Simulation summary

compound & symmetry & system & theory & remark & result \\
\hline
Sn3AgSe4 & Cmmm, orthorhombic & - & r2SCAN+rVV10 & - & B0 62 GPa \\
Cs2Te2(021) surface & Pbam, orthorhombic & - & r2SCAN meta-GGA & - & surface formation energy 0.19 J/m² \\
PtZrGe(210) surface & Pnma, orthorhombic & - & the study of adsorption in BEEF-vdW (on RPBE's structures) & - & Bayesian error estimate σ for the adsorption energy of oxygen (BEEF-vdW) 0.22 eV; BEEF-vdW ensemble spread in ΔE_ads(OOH) 0.33 eV; BEEF-vdW error estimate for the adsorption energy of O relative to that of OOH 0.24 eV \\
InZr3N & Cmcm, orthorhombic & Se_i center & r2SCAN meta-GGA & - & Se binding energy (one added atom) -1.39 eV; ΔV on adding one Se atom 26.8 Å^3; ΔM_tot of the cell on adding one Se atom 0.00 μB \\
GaMg2AgS4(112) surface & I-42m, tetragonal & - & r2SCAN+rVV10 & - & surface formation energy 0.87 J/m² \\
SnBeNa2S4(101) surface & I-4, tetragonal & - & r2SCAN meta-GGA & - & surface formation energy 0.41 J/m² \\
Hf2InN & P63/mmc & - & r2SCAN meta-GGA & - & formation enthalpy -1.16 eV/atom \\
MgCu2GeTe4 & I-42m, tetragonal & neutral V_Te center, Te-rich regime & r2SCAN meta-GGA & - & formation energy 1.99 eV \\
Ti4CaN6(10-1) surface & C2/m, monoclinic & - & r2SCAN meta-GGA & - & surface formation energy 0.44 J/m² \\
Hf3ScN4 & Cmmm, orthorhombic & - & r2SCAN meta-GGA & - & net magnetic moment μ 0.00 μ_B/atom \\
Y2TeSe2 & Pnma, orthorhombic & - & r2SCAN meta-GGA & - & high-frequency dielectric constant ε∞ (r2SCAN) 9.35 \\
YAl2 & I41/amd & (114) surface & r2SCAN meta-GGA & - & surface formation energy 1.26 J/m² \\
MoZn7Mg24Te32 & P-42m, tetragonal & - & r2SCAN+rVV10 & - & mass density 4.21 g/cm^3; energy relative to competing phases 57 meV atom⁻¹; cohesive energy Ec 3.05 eV/atom \\
Y4Zn3In & Im-3m & - & r2SCAN meta-GGA & - & rigidity modulus 38 GPa; Young's modulus (Y) 95 GPa \\
Pd3S2 & R32 & (10-11) surface & RPBE & - & WF 4.72 eV \\
ScAuO2(20-21) surface & P63/mmc, hexagonal & - & r2SCAN meta-GGA & may be polar & surface formation energy 1.09 J/m² \\